Calculated properties

Task: estimate the r2SCAN result for B7Ta6W in C2/m, No. 12.
Answer: DOS near EF (about ±0.4 eV) 0.213 states/eV per atom

Task: estimate the LDA (VWN) result for HfN3Ta2 in P-6m2, No. 187.
Answer: DOS near EF (about ±0.4 eV) 0.356 states/eV per atom